Simulation summary

- Al4AgLaGe2 [#166]: PBEsol resistivity at 300 K of a square wire 8 nm wide 33.1 μΩ cm